Benchmark for Li4MnSn2Se7 (Cc)

Density. In the lab it is 4.132 g/cm³ (monoclinic, single crystal, 100 K, calculated from X-ray cell). Calculations give 4.12 g/cm³ with r2SCAN+rVV10 and 4.04 g/cm³ with r²SCAN.